{"compound": "IrRu3O8", "space_group": "Immm", "method": "vdW-DF3-opt2", "DOS near E_F (about ±0.4 eV) [states/eV per atom]": 0.556, "mixing energy relative to RuO2 and IrO2 in the P42/mnm structure [meV/atom]": -10.33}
{"compound": "CuBiHfS4 (copper bismuth hafnium sulfide)", "space_group": "Imma", "method": "AM05", "calculated widest gap in the density of states around E_F [eV]": 0.412, "calculated ε(lowest unoccupied) − ε(highest occupied) [eV]": 0.412}
{"compound": "HfTiW2As4", "space_group": "Cm", "method": "PBEsol", "DOS near E_F (about ±0.4 eV) [states/eV per atom]": 0.419, "mixing energy relative to TiWAs2 and HfWAs2 in the Pmc21 structure [meV/atom]": 9.790}
{"compound": "Pd-Cu-Al compound Pd2CuAl3", "space_group": "P-3m1", "system": "O(i)^{0}, 36-site supercell, all Δμ = 0 relative to the elemental phases", "method": "r2SCAN", "remark": "doubtful: it includes the strain energy of another functional's geometry", "E_f [eV]": -1.46}
{"compound": "V-Ru compound V7Ru", "space_group": "I4/mmm", "system": "(100) surface plane, 4.2 Å thick", "method": "r2SCAN+SOC", "work function Φ [eV]": 4.68}
{"compound": "Hf-Pd-Ag-Al compound HfPdAgAl", "space_group": "F-43m", "system": "(110) surface plane, 6.8 Å thick", "method": "MS-PBEl", "surface energy per unit area [J/m²]": 1.50}
{"compound": "Mg-Y-In compound MgY2In9", "space_group": "P4/mmm", "system": "V(Y)^{0}, supercell size: 24 atoms", "method": "r2SCAN", "mean outward displacement of first-shell atoms from the defect site [Å]": -0.071, "maximum host-atom displacement [Å]": 0.108}
{"compound": "CaLaAgSe3", "space_group": "P21/m", "system": "(010) surface, 8.3 Å film", "method": "HSE06", "surface energy per unit area [J/m²]": 0.48}
{"compound": "ScCl2Br", "space_group": "C2/m", "method": "SCAN", "remark": "doubtful: it includes the strain energy of another functional's geometry", "formation energy [eV per atom]": -2.37}
{"compound": "In3Ga2N5 (indium gallium nitride)", "space_group": "Cm", "system": "Si(N) (site 2 of 5), sublattice concentration 1/15", "method": "PBEsol", "substitution energy [eV]": 3.48}
{"compound": "TaWMo2N4 (tantalum tungsten molybdenum nitride)", "space_group": "C2", "system": "Ta(Mo)^{0} (site 2 of 2), 24-site supercell, all Δμ = 0 relative to the elemental phases", "method": "PBEsol", "E_f [eV]": -1.73}
{"compound": "(010) AuAsTe surface", "space_group": "P-1", "system": "10.7 Å thick", "method": "HSE06", "DOS near E_F (about ±0.2 eV) [states/eV per atom]": 0.271}
{"compound": "Sc5Sb3S", "space_group": "P-31m", "method": "r2SCAN", "lattice parameter a [Å]": 8.456, "unit cell dimension c [Å]": 6.190}
{"compound": "Co-Ag-Cu-Al compound Co2AgCu2Al5", "space_group": "Cm", "method": "PET-OMat-S (machine-learned potential)", "V/N [Å³/atom]": 14.1}
{"compound": "Fr2Se3 (francium selenide)", "space_group": "Cmc2_1", "system": "(110) surface plane, 13.0 Å thick", "method": "TASK", "electron affinity [eV]": 1.66}
{"compound": "Pb2SeTe", "space_group": "Pmm2", "system": "S(Se), sublattice concentration 1/8", "method": "MACE-MPA-0 (machine-learned potential)", "substitution energy [eV]": 0.16}
{"compound": "Pt2Pd2Ni5", "space_group": "C2/m", "system": "(100) surface, 5.2 Å film", "method": "r2SCAN", "calculated E_gap [eV]": 0.00}
{"compound": "CaTlTeI", "space_group": "R3m", "system": "sheet, 2 layers", "method": "r2SCAN+rVV10", "remark": "doubtful", "VBM depth below vacuum [eV]": 6.16}
{"compound": "Sc3Ti5N8 (scandium titanium nitride)", "space_group": "R-3m", "method": "HSE12s", "DOS near E_F (about ±0.4 eV) [states/eV per atom]": 0.263}
{"compound": "β-cobalt aluminide", "system": "B(Al), B doping level: 6.25%", "method": "r2SCAN", "lattice parameter a [Å]": 2.803, "average distance from the impurity site to the 8 nearest atoms [Å]": 2.330, "relative change in mean atomic volume [%]": -2.129}
{"compound": "ZrAuAl2", "space_group": "Cmcm", "method": "HSE06", "remark": "doubtful: it includes the strain energy of another functional's geometry", "formation energy [eV per atom]": -0.58}
{"compound": "Ca2AuGa", "space_group": "Fm-3m", "system": "(110) surface, 7.6 Å film", "method": "r2SCAN", "remark": "doubtful", "DOS near E_F (about ±0.2 eV) [states/eV per atom]": 0.720}
{"compound": "Co-Pt-Cu compound Co2PtCu4", "space_group": "P1", "method": "MACE-MPA-0 (machine-learned potential)", "V/N [Å³/atom]": 12.3}
{"compound": "(110) GaGe2Bi surface", "space_group": "I-42d", "system": "4.2 Å thick", "method": "HSEsol", "work function Φ [eV]": 4.41}
{"compound": "Ga7P4As3", "space_group": "Cm", "system": "As(P)^{0} (site 2 of 4), 42-site supercell, all Δμ = 0 relative to the elemental phases", "method": "r2SCAN", "E_f [eV]": 0.12}
{"compound": "Ca2Pd2Au3", "space_group": "C2/m", "system": "(100) surface, 13.4 Å film", "method": "r2SCAN", "work function Φ [eV]": 3.35}
{"compound": "Pd-Co-Cu-In compound Pd2CoCuIn8", "space_group": "I4/mmm", "method": "HSE06", "calculated E_gap [eV]": 0.00}
{"compound": "Mn-Fe-Co-Pt compound MnFe3Co3Pt", "space_group": "P4mm", "system": "Ag(Mn), sublattice concentration 1/4", "method": "PBEsol+DMFT", "remark": "not the ground state", "largest screened d-shell local moment in the paramagnetic phase [μB]": 3.363, "max. instantaneous d moment [μB]": 3.575}
{"compound": "La-Cu-Pd-Al compound La2Cu5PdAl", "space_group": "Cm", "method": "PBEsol", "DOS near E_F (about ±0.4 eV) [states/eV per atom]": 0.570}
{"compound": "In6ReSe7 (indium rhenium selenide)", "space_group": "P1", "system": "mid pair", "method": "HISS", "calculated widest gap in the density of states around E_F [eV]": 0.972, "calculated ε(lowest unoccupied) − ε(highest occupied) [eV]": 0.972}
{"compound": "Ruddlesden–Popper Ba3Sn2O7", "system": "Nb(Sn), sublattice concentration 1/4", "method": "PBEsol", "calculated widest gap in the density of states around E_F [eV]": 2.471, "calculated ε(lowest unoccupied) − ε(highest occupied) [eV]": 0.000}
{"compound": "CaPtGeSi2", "space_group": "I4mm", "method": "MACE-MPA-0 (machine-learned potential)", "V/N [Å³/atom]": 18.7}